Simulation summary

the plutonium niobium oxide PuNbO<sub>4</sub> (space group No. 15) was studied in r2SCAN+U, where its Pu 6d orbital occupancy per atom equals 1.1, its occupied Pu 6d band centre relative to the VBM equals -5.36 eV, its Pu 5f orbital occupancy per atom equals 5.2, its occupied Pu 5f band centre relative to the VBM equals -0.71 eV, its Nb 4d orbital occupancy per atom equals 2.6 and its occupied Nb 4d band centre relative to the VBM equals -5.82 eV.